Calculated properties

Formula & Symmetry & Functional & Calculated band gap [eV] \\
\hline
Sn$_2$AuMg$_6$ & Immm & r2SCAN meta-GGA & 0.00 \\
C$_{11}$H$_{15}$N$_3$O$_6$ & P$\bar{1}$ & HSE06 hybrid DFT & 2.66 \\
Zn$_2$Cu$_3$Ca$_4$As$_5$ & P6$_3$/mmc & HSE06 hybrid DFT & 0.60 \\
Mn$_7$SbP$_{12}$O$_{48}$ & P1 & HSE06 hybrid DFT & 0.29 \\